DFT results

With GFN1-xTB (tight binding), we obtain for GeSi2 (C2/c) (remark: doubtful: the gap is so narrow that the bands may be inverted) a directionally averaged hole effective mass (harmonic mean) of 0.279 m_0.

With PBEsol, we obtain for Sr2AlSbO6 (Fm-3m) (remark: doubtful) a directionally averaged hole effective mass (harmonic mean) of 0.946 m_0.

Calculations on Al4Te2SeS (Pm) (+1% biaxial strain in the (100) plane) with PBE yield a directionally averaged hole effective mass (harmonic mean) of 1.680 m_0, an elastic strain energy of 0.814 meV atom⁻¹ and a half-trace of the in-plane stress tensor (compression negative) of 0.463 GPa.

With RPBE, we obtain for InAl3As4 (P-43m) (+0.75% uniaxial strain along [001]) a directionally averaged hole effective mass (harmonic mean) of 0.193 m_0.

Calculations on Pb3Nb2SnO9 (Cm) with PBEsol yield a directionally averaged hole effective mass (harmonic mean) of 1.854 m_0.

With PBEsol, we obtain for CdSnZn2O4 (Imm2) a directionally averaged hole effective mass (harmonic mean) of 0.390 m_0.

With r2SCAN+rVV10, we obtain for PbSnSSe (Amm2) (-3% uniaxial strain along [100], other dimensions held) (remark: doubtful) a directionally averaged hole effective mass (harmonic mean) of 0.153 m_0.

With revPBE, we obtain for B6N5P (R3) (-3.6% biaxial strain in the (0001) plane, other dimensions held) a directionally averaged hole effective mass (harmonic mean) of 0.755 m_0.

Calculations on ordered Hg0.5Zn0.5S (P2) (+2.4% uniaxial strain along [001]) with r²SCAN yield a directionally averaged hole effective mass (harmonic mean) of 0.775 m_0.

Calculations on Hf2ZnMgO6 (R3) with PBEsol (remark: doubtful) yield a directionally averaged hole effective mass (harmonic mean) of 2.117 m_0.

With PBEsol, we obtain for Tl2Li2SnS4 (Ibam) (remark: doubtful) a directionally averaged hole effective mass (harmonic mean) of 1.141 m_0.

Calculations on GaScY2N4 (P2/m) with PBEsol yield a directionally averaged hole effective mass (harmonic mean) of 0.327 m_0, a Hill shear modulus of 99.65 GPa, a modulus of elasticity (Hill average) of 252.0 GPa, a Poisson's ratio (Hill) of 0.265 and an isotropic aggregate V_P of 7.300 km/s.